Simulation summary

Compound & Space group & Case & Theory & Remark & Result \\
\hline
bare monoclinic HfO2(001) & - & ordered monolayer of the carboxylic acid C12H24O3 (R-COOH → RCOO* + H*, R = 11-hydroxyundecyl, H* on a surface anion), 2.53 molecules per nm², 2 per cell & rev-vdW-DF2 & this kind of calculation missed its lab check; such changes were mostly too negative; the surface may rebuild to a lower form; includes a rearrangement of the surface & work function shift ΔΦ on coating (vacuum-level step, excluding band bending) -1.73 eV \\
amorphous oxide of In and Ga in the atomic ratio 1:5 & - & quenched structure 6, no defects & HSE06 ΔSCF on r2SCAN geometries & such values missed their lab check; a learned potential made the glass & avg. O 1s − In 3d BE separation shift (sample minus In$_{2}$O$_{3}$ crystal) 0.20 eV; change in mean [BE(O 1s) − BE(Ga 2p)] vs. crystalline β-Ga$_{2}$O$_{3}$ -0.14 eV \\
normal-density amorphous SiO$_{2}$ generated by bond switching & - & one Cl2 molecule, at one cell's bottleneck, in a ring of 8 Si and 8 O atoms, centred 2.08 Å from the nearest atom of the undisturbed glass, closest contact Cl to O 2.68 Å & r2SCAN+rVV10 & not checked against measurements; the glass is a bond-switching model & overall permeation barrier along the optimal minimum-energy path (MEP) through the glass, referenced to the isolated gas species 1.53 eV; migration barrier from the lowest-energy site to the highest saddle point on the most favorable path through the glass 2.03 eV; zero-point vibrational energy correction to the permeation barrier height 0.04 eV \\
rhombohedral yttrium oxyfluoride & - & C substitutional on Y (CY) & hybrid DFT (HSE06) & - & nearest-neighbor C-O distance (charge state -4) 1.33 Å; displacement of C from the lattice site in charge state -4 2.01 Å; nearest-neighbor C-O distance (charge state -5) 1.61 Å; displacement of C from the lattice site in charge state -5 2.28 Å \\
surface reaction (CH$_{3}$)$_{3}$CNH$_{2}$* → CH$_{3}$C(CH$_{2}$)(CH$_{3}$)NH$_{2}$* + H* over Ru(0001) at a chd coverage of 1.9 per nm² & - & 1.59 nm² cell, chd: 1,3-cyclohexadiene & RPBE//rev-vdW-DF2 & the reactant is unbound in this method, so this means little & energy barrier for the surface reaction from the adsorbed initial state 1.04 eV \\
fluorinated monoclinic ZrO2(001), with 7.5 bridging F per nm², after replacing 2.8 O per nm² by 2 F each & - & reaction O(surface) + 2 HF(g) → 2 F(surface) + H2O(g), 1.07 nm² cell & HSE06//r2SCAN+rVV10 & not checked against measurements; a rebuilt layer, which a real surface needn't reach & mean energy of reaction for building up this coverage from zero -1.51 eV; mean energy of reaction for raising the coverage from 1.9 per nm² to this value -1.41 eV \\
silver (111) surface, bare before adsorption, with 3.5 × 10¹⁴ Br atoms/cm² adsorbed & - & cell area 0.86 nm² & RPBE//r2SCAN+rVV10 & r2SCAN+rVV10 missed its lab check on level shifts & electron work function 5.09 eV; work function change relative to the unmodified surface 0.83 eV \\
gas-phase reaction Si(OCH$_{3}$)$_{4}$ + HI → SiI(OCH$_{3}$)$_{3}$ + CH$_{3}$OH & - & - & ωB97X-D3(BJ) & - & Δ‡S at 298 K and 1 bar (singlet PES, referenced to separated reactants) -169.4 J/(mol K); ZPE contribution to ΔH‡ relative to the separated reactants on the singlet surface 19.8 kJ/mol \\
rhodium interstitial in amorphous Zn$_{2}$SiO$_{4}$ & - & net charge +1, mean of the cells & DD-PBE0 on r2SCAN geometries & not checked against measurements; a learned potential made the glass; a lower path may be missing & barrier for 10 Å migration out of its deepest site 2.78 eV \\
SiF$_{4}$ on the fully Si–H terminated Si(110) surface & - & not dissociated, surface concentration 0.80E14 cm-2 & r2SCAN+rVV10 & - & q$_{ads}$ (Bader, net) -0.03 e; vacuum-level change caused by the adsorbate 0.02 eV \\
bare GaN(10$\bar{1}$0) surface & - & ordered monolayer of the thiol C4H10S (R-SH → RS* + H*, R = butyl, H* on a surface anion), grafting density 3.04 molecules/nm², 1 per simulation cell & BEEF-vdW on rev-vdW-DF2 geometries & this kind of calculation missed its lab check; such changes were mostly too negative & work function shift ΔΦ on coating (vacuum-level step, excluding band bending) -0.17 eV \\
SiHI$_{2}$ adsorbed at 4.0 N(CH$_{3}$)$_{2}$ nm⁻² precoverage on the Si-terminated tetragonal WSi$_{2}$(112) surface & - & A = 1.24 nm² & optB88-vdW//rev-vdW-DF2 & the same calculation in rev-vdW-DF2 missed its lab check on clean surfaces; an adsorbed state may be short-lived & shift in adsorption energy vs. the clean surface (positive if weaker) 1.01 eV \\
Ho-doped polar orthorhombic Hf$_{0.5}$Zr$_{0.5}$O$_{2}$ (Pca2₁) with Ho on 18.8% of cation sites and charge-compensating vacancies on 4.69% of O sites & - & mechanically free, single Hf$_{13}$Zr$_{13}$Ho$_{6}$O$_{61}$ SQS, monodomain, long axis as 1, polarization as 3, sign of P taken from the fluorite reference & DFT (r2SCAN) & not checked against measurements; the polar phase is strongly distorted; a more distorted form of the stress-free polar phase is lower & elastic constant C$_{44}$ 49 GPa; elastic constant C$_{55}$ 65 GPa; elastic constant C$_{66}$ 77 GPa \\
Ti2CN & I41/amd & interstitial Ga, an ordered alloy & RPBE on r2SCAN geometries & not checked against measurements; it pushes an atom of N off its site & Ga defect formation energy (reference: elemental bulk Ga) 8.39 eV \\
F interstitial in amorphous In-Ga-Zn-O (In:Ga:Zn = 2:2:1) & - & - & hybrid DFT (HSE06) & a learned potential made the glass; not checked against measurements; a lower hop is often missed; one hop doesn't show how mobile it is & σ over sites of the minimum single-hop migration barrier, F at q = -1 0.48 eV \\
the reaction chd* → cyclo[CH2CHCHCHCHCH]* + H* on Mo(110) precovered with 1.7 PhEt per nm² & - & 1.75 nm² cell, PhEt: ethylbenzene, chd: 1,3-cyclohexadiene & harmonic transition-state theory on RPBE//rev-vdW-DF2 & the layer rearranges into a higher form than its reference, and a lower one may exist; the search may have missed a lower arrangement of the layer; any barrier to entering the layer is left out; may be too fast, as any rise to the separated fragments isn't counted & log10(reaction probability per collision from the gas) at 300 °C, site blocking by the layer ignored -5.1 \\
amorphous multicomponent oxide with In, Ga and Zn cations in a mole ratio of 1:1:4 & - & random atom, without defects & LAK ΔSCF on r2SCAN geometries & not checked against measurements; a learned potential made the glass & mean O 1s binding energy of the 3 sites bound to 1 In, 2 Ga and 1 Zn minus that of all O atoms in the defect-free film 0.30 eV; mean O 1s binding energy of the 6 sites bound to 1 In, 1 Ga and 1 Zn minus that of all O atoms in the defect-free film -0.06 eV; mean O 1s binding energy of the 4 sites bound to 1 In, 1 Ga and 2 Zn minus that of all O atoms in the defect-free film 0.17 eV; average Zn 2p binding energy shift of 12 sites with respect to the Zn average in the defect-free film 0.00 eV \\
the gas-phase dissociation TeMe(NiPr2)⁺ → TeMe⁺ + NiPr2 & - & - & ωB97M-V//ωB97X-D3(BJ) & not checked against measurements; the ion is at best metastable & ΔE$_{diss}$(0 K) 3.10 eV \\
2D SiGeSeTe sheet with the SnS prototype structure, Si and Te on the upper face and Ge and Se on the lower face & - & without the polar distortion, lattice held at that of the polar form & DFT-LDA & not checked against measurements; the gap closes, so it's sensitive to the k-mesh & total energy with respect to the polar structure 30.37 meV per 4-atom cell \\
amorphous In-Zn oxide (In:Zn = 5:1) & - & O atom (bonded to 3 In and 1 Zn at 2.03 to 2.24 Å), defect-free, quenched sample 7 & r2SCAN with semicore states & such values missed their lab check; a learned potential made the glass & oxygen-17 quadrupolar coupling C_Q 2.78 MHz \\
gaseous Cu(acac)(thf) & - & name: (acetylacetonato)(tetrahydrofuran)copper & binary-encounter-Bethe (BEB) theory on Hartree-Fock orbitals with an ωB97M-V threshold & not checked against measurements; its ionization threshold is unsure & total electron-impact ionization cross section at 8 eV 0.105 Å²; total electron-impact ionization cross section at 10 eV 0.650 Å²; total electron-impact ionization cross section at 12 eV 1.26 Å²; total electron-impact ionization cross section at 15 eV 2.96 Å²; total electron-impact ionization cross section at 20 eV 8.01 Å²; total electron-impact ionization cross section at 30 eV 16.6 Å² \\
MoO$_{2}$Cl adsorbed on Si-terminated Mo$_{3}$Si(110) precovered with 8.9 O per nm² & - & A = 1.35 nm² & rev-vdW-DF2 & the surface itself rearranges; the layer rearranges into a higher form than its reference, and a lower one may exist; the layer has a lower arrangement that the search missed & total net Bader charge summed over the adsorbate atoms -1.78 e; work function change upon adsorption, ΔΦ 0.33 eV; largest harmonic frequency of the adsorbed species 662 cm⁻¹ \\
β-silicon carbide & - & P–vacancy complex (PSi–VSi), 3C polytype, charge 0, spin 3/2, about Cs symmetry, nucleus: C with 3 Si at 1.84 Å, with the most spin & PBEsol on HSE06 geometries & - & isotropic ¹³C hyperfine coupling constant 33.2 MHz; ¹³C anisotropic hyperfine parameter b (A∥ = a + 2b) 17.1 MHz; atomic spin population (Voronoi partitioning) 0.605 electrons \\
amorphous multicomponent oxide with In, Ga and Zn cations in a mole ratio of 1:3:6 & - & Ga atom (bonded to 4 O; 3.39 Å from the defect) at an O vacancy holding two H (charge +2; as one H on metal and a hydroxyl; the missing O was bonded to 1 Ga and 3 Zn; nearest metals Ga at 1.6 Å, Zn at 2.1 Å, Zn at 2.1 Å, Zn at 2.6 Å and In at 3.4 Å) & DFT (r2SCAN) & such values missed their lab check; a learned potential made the glass & ⁷¹Ga quadrupole coupling constant (C_Q) -19.2 MHz; EFG asymmetry parameter η 0.88 \\
amorphous oxide of In and Ga in the atomic ratio 2:1 & - & O atom (bonded to 3 In; to 3 In and 1 Ga without the defect; 2.92 Å from the defect) at interstitial H (charge -1; as a hydroxyl; nearest metals Ga at 2.5 Å, In at 2.7 Å, In at 2.8 Å, In at 3.0 Å and In at 3.1 Å) & LAK on r2SCAN geometries & such values missed their lab check; a learned potential made the glass; it may ionize in a larger cell; metals trap two of the electrons, and in HSE06 such forms are almost never as stable as charge +1; includes a lasting rearrangement of the glass & oxygen-17 quadrupolar coupling C_Q 3.64 MHz \\
decomposition of adsorbed SiH$_{3}$N(C(CH$_{3}$)(NCH$_{3}$))(CH$_{3}$) to adsorbed N,N'-dimethylacetamidinate and adsorbed SiH$_{3}$ over the Co/Si-terminated (110) surface of CoSi$_{2}$ & - & Me-amd: N,N'-dimethylacetamidinate & optB88-vdW//rev-vdW-DF2 & not checked against measurements & ΔE of reaction with adsorbates at infinite separation -1.51 eV \\
niobium nitride & Fm$\bar{3}$m, #225 & uniaxial tension along [111] superimposed on a constant hydrostatic pressure of 8 GPa, other stress components relaxed, stress and strain relative to the hydrostatic state & DFT (r2SCAN) & in r2SCAN the structure is unstable, or nearly so, even before it's strained & transverse strain ε_[1$\bar{1}$0] under an applied tensile strain of 40% -9.0 %; transverse strain ε_[1$\bar{1}$0] under an applied tensile strain of 42.5% -9.1 %; transverse strain ε_[1$\bar{1}$0] under an applied tensile strain of 45% -9.3 %; transverse strain ε_[1$\bar{1}$0] under an applied tensile strain of 47.5% -9.4 %; transverse strain ε_[1$\bar{1}$0] under an applied tensile strain of 50% -9.6 %; transverse strain ε_[1$\bar{1}$0] under an applied tensile strain of 52.5% -9.8 % \\
aqueous-phase scission of the germanium–silicon bond in Ge(SiH$_{3}$)(OH)$_{2}$-SiH$_{3}$ (a molecular model for SiGe) by HF & - & microsolvated by 6 extra waters, 1 mol/L etchant, associative route & LC-ωPBE-D3(BJ)/SMD//B3LYP-D4 & this method missed its lab check; the change with temperature is unreliable; ωB97M-V's barriers for Ge and SiGe are far above those from measured etch rates & lg(k/s⁻¹) per bond from Eyring theory at 80 °C and c(etchant) = 1 mol/L -12.6 \\
reaction Al(acac)I2* → Al(acac)I* + I* on Al-terminated NiAl(100) & - & acac: acetylacetonate & harmonic transition-state theory on r2SCAN+rVV10//rev-vdW-DF2 & the same calculation in rev-vdW-DF2 missed its lab check on barriers; the barrier may be too low, as DFT didn't follow the whole path & log10 k$_{f}$(200 °C) in s⁻¹ 8.4; log10 k$_{f}$(300 °C) in s⁻¹ 9.0; log10 k$_{f}$(400 °C) in s⁻¹ 9.3; log10 of the backward rate constant in site⁻¹ s⁻¹ at 300 °C and unit coverages 5.4; log10 of the reaction probability per incident gas molecule at 300 °C 0.0 \\
adlayer of acac on Al/Cu-terminated θ-CuAl2(101) & - & 1.41 nm² cell, acac: acetylacetonate & rev-vdW-DF2 & not checked against measurements & adsorbate formation energy, averaged over all adsorbates at 0.7/nm², with respect to CH$_{4}$(g), H$_{2}$O(g) and H$_{2}$(g) 3.37 eV; adsorbate formation energy, averaged over all adsorbates at 1.4/nm², with respect to CH$_{4}$(g), H$_{2}$O(g) and H$_{2}$(g) 3.39 eV; adsorbate formation energy, averaged over all adsorbates at 2.1/nm², with respect to CH$_{4}$(g), H$_{2}$O(g) and H$_{2}$(g) 3.49 eV; adsorbate formation energy, averaged over all adsorbates at 2.8/nm², with respect to CH$_{4}$(g), H$_{2}$O(g) and H$_{2}$(g) 3.61 eV; adsorbate formation energy, averaged over all adsorbates at 3.6/nm², with respect to CH$_{4}$(g), H$_{2}$O(g) and H$_{2}$(g) 3.70 eV \\
Y$_{2}$O$_{3}$ in its bulk form & Ia-3 & etch reaction 1/2 Y2O3(s) + 3 HCl(g) + 2 CH3CN(g) → YCl3(CH3CN)2(g) + 1.5 H2O(g) & HSE06-D3(BJ)//r2SCAN+rVV10 & only r2SCAN+rVV10 has a lab check's verdict & overall energy of reaction per atom etched -1.00 eV \\
periclase (magnesium oxide) & - & Li–N complex (LiMg–NO), most favourable atomic arrangement for each defect charge & DFT (r2SCAN) & not checked against measurements & E(3+/0) - E$_{VBM}$ 0.27 eV; pressure coefficient of the (+3/0) charge transition level with respect to the valence band edge -28 meV/GPa; linear pressure coefficient of E$_{CBM}$ − ε(+3/0) 89 meV/GPa \\